Calculated properties

| Crystal | System | Functional | Remark | Result |
|---|---|---|---|---|
| TiN (100), bare | reaction [C4H10O3P]* + Ru(dmbd)(CO)3 → [C4H10O3P]Ru(dmbd)(CO)2* + CO (Ru(dmbd)(CO)3 = tricarbonyl(2,3-dimethylbutadiene)ruthenium) at a full inhibitor layer of butylphosphonic acid (bound by BuPO3H2 → PC4H10O3* + ½ H2; 5.6 per nm²), 1.78 nm² cell, gas at 10 Pa | transition-state theory on rev-vdW-DF2//r2SCAN+rVV10 | not checked against measurements; from a constrained structure, not a true saddle; the final products' energy is unknown; with estimated vibrations | log10 of the net rate per site in s⁻¹, ignoring competing reactions (150 °C) -90.7; log10 of the net rate per site in s⁻¹, ignoring competing reactions (250 °C) -74.0; log10 of the net rate per site in s⁻¹, ignoring competing reactions (350 °C) -62.7 |
| AlN(10-10), with one OH on each top Al and one H on each top N, after adsorbing 1.1 HCl per nm² | reaction HCl(g) → HCl(surface, split or whole), 0.93 nm² cell | RPBE//r2SCAN+rVV10 | not checked against measurements; the starting surface has a lower form | mean reaction energy (from zero up to this coverage) -0.25 eV |
| Zr(MeCp)2Me(OMe) adsorbed on bare Cu(111) | coverage 0.67 per nm², intact | r2SCAN+rVV10 | - | deformation energy of the surface 0.03 eV; deformation energy of the adsorbate 0.13 eV; interaction energy of the deformed adsorbate and surface -1.36 eV; nonlocal dispersion term of the adsorption energy -0.76 eV |
| interstitial H in a-InGaZnO$_{4}$ at a reduced density of 5.53 g/cm³ | 168-atom sample no. 4 | DD-PBE0 | a learned potential made the glass; the activation energy is too high, to judge by measurements; corrected for the glass's own relaxation | long-range migration barrier from the deepest site (charge +1) 1.35 eV |